{"formula": "orthorhombic Ga5P2As3", "sg": "Imm2", "xc": "GGA-PBEsol", "remark": "doubtful", "total (electronic + ionic) dielectric constant": 14.4}